DFT results

Tersoff (force field) run on 15R-carborundum, +1.6% axial strain along [11-20] at fixed cross-section finished: strain energy = 3.940 meV atom⁻¹, uniaxial stress (tension positive) = 7.559 GPa
PBEsol run on SnPb3Se4 (Cmmm) (remark: without LO-TO splitting) finished: maximum zone-center phonon frequency (no LO-TO splitting) = 148 1/cm